DFT results

crystal	symmetry	functional	remark	ω_max(Γ) [cm^-1]
TaCu	P4/nmm	DFT (LDA)	without LO-TO splitting	255
Hg6TeS5	P31m	DFT-r2SCAN	without LO-TO splitting	272
LiGeNO	Pmmn	DFT-PBEsol	without LO-TO splitting	736
V3Co4Ge4	Immm	PET-OMat-S (machine-learned potential)	without LO-TO splitting	349